Calculated properties

| crystal | system | observed | method | remark | E_CBM - E(0/1+) [eV] |
|---|---|---|---|---|---|
| 3C-CSi | Si-site As | CSi (4H, P63mc): defect level below the conduction band = 127 meV (for As, donor, cubic site) | r²SCAN with HSE06 band edges | further charges may be stable | 0.04 |
| wurtzite OZn | O-site F | - | r²SCAN with HSE06 band edges | further charges may be stable | 0.03 |